DFT results

Crystal	Space group	Case	Functional	Result
Pt3ZrTeSe7	P3m1	at 2 GPa	mBEEF	density of states within about 0.4 eV of the Fermi level 0.259 states/eV per atom
Ca5Li2	C2/c, no. 15	on the lattice of Ca5Au2	r2SCAN	density of states within about 0.4 eV of the Fermi level 0.982 states/eV per atom
YNbN2	P63/mmc	-	v2-sregTM	density of states within about 0.4 eV of the Fermi level 0.029 states/eV per atom
CaLaPt2Ni6B2	P6/mmm, no. 191	+2% biaxial strain in the (0001) plane	PBEsol	density of states within about 0.4 eV of the Fermi level 0.485 states/eV per atom; energy relative to the unstrained cell 9.948 meV/atom; mean in-plane stress, positive in tension 5.863 GPa